(001)-oriented tetragonal scheelite VBiO4 surface | band alignment in G0W0 (on r2SCAN's bands) | ionisation potential of the most stable crystal face from one-shot GW: 7.95 eV | EA (G0W0): 4.52 eV
(100)-oriented BCT-ZnO surface | band alignment in G0W0 (on r2SCAN's bands) | ionisation potential of the most stable crystal face from one-shot GW: 7.40 eV | EA (G0W0): 4.49 eV; vs observed: ZnO (P63mc): ionisation energy = 7.3 eV (n-type, depends on adsorbed gases), electron affinity = 4.5 eV
defect chalcopyrite ZnGa2S4 in I-4, (100) surface | band alignment in G0W0 (on r2SCAN's bands) | ionisation potential of the most stable crystal face from one-shot GW: 8.35 eV | EA (G0W0): 4.33 eV
(100)-oriented TlSbO2 surface in P21/m, No. 11 | band alignment in G0W0 (on r2SCAN's bands) | ionisation potential of the most stable crystal face from one-shot GW: 5.97 eV | EA (G0W0): 2.58 eV
(100)-oriented tetragonal perovskite TiPbO3 surface | band alignment in G0W0 (on r2SCAN's bands) | ionisation potential of the most stable crystal face from one-shot GW: 6.11 eV | EA (G0W0): 2.75 eV; vs observed: TiPbO3 (P4mm): ionisation energy = 6.9 eV (valence band maximum relative to vacuum)
magnesium tin iodide (MgSnI4) in P-31m, No. 162, (0001) surface | band alignment in G0W0 (on r2SCAN's bands) | ionisation potential of the most stable crystal face from one-shot GW: 6.81 eV | EA (G0W0): 3.32 eV
NbMoO5Cl in P21/m, (001) surface | band alignment in G0W0 (on r2SCAN's bands) | ionisation potential of the most stable crystal face from one-shot GW: 9.67 eV | EA (G0W0): 6.03 eV
(0001)-oriented ArTl2BaO2 surface in R-3m, No. 166 | band alignment in G0W0 (on r2SCAN's bands) | ionisation potential of the most stable crystal face from one-shot GW: 5.97 eV | EA (G0W0): 2.47 eV
lithium bismuth oxide (LiBiO3) in R-3, No. 148, (0001) surface | band alignment in G0W0 (on r2SCAN's bands) | ionisation potential of the most stable crystal face from one-shot GW: 8.29 eV | EA (G0W0): 5.35 eV
TlBi(PO4)2 in I-4, (001) surface | band alignment in G0W0 (on r2SCAN's bands) | ionisation potential of the most stable crystal face from one-shot GW: 8.67 eV | EA (G0W0): 5.75 eV
CdSb2O4 in P21/m, (100) surface | band alignment in G0W0 (on r2SCAN's bands) | ionisation potential of the most stable crystal face from one-shot GW: 6.05 eV | EA (G0W0): 2.25 eV
lithium lead zinc oxide (Li2PbZnO4) in Pc, No. 7, (010) surface | band alignment in G0W0 (on r2SCAN's bands) | ionisation potential of the most stable crystal face from one-shot GW: 7.61 eV | EA (G0W0): 4.73 eV
(0001)-oriented 12R-PbI2 surface | band alignment in G0W0 (on r2SCAN's bands) | ionisation potential of the most stable crystal face from one-shot GW: 7.34 eV | EA (G0W0): 3.81 eV
lead chromium oxide (PbCrO4) in I41/a, No. 88, (001) surface | band alignment in G0W0 (on r2SCAN's bands) | ionisation potential of the most stable crystal face from one-shot GW: 7.83 eV | EA (G0W0): 4.80 eV
(10-11)-oriented HgSb2O6 surface in P-31m, No. 162 | band alignment in G0W0 (on r2SCAN's bands) | ionisation potential of the most stable crystal face from one-shot GW: 8.93 eV | EA (G0W0): 6.36 eV
(001)-oriented Nb2O4BrCl surface in P-1, No. 2 | band alignment in G0W0 (on r2SCAN's bands) | ionisation potential of the most stable crystal face from one-shot GW: 8.73 eV | EA (G0W0): 5.33 eV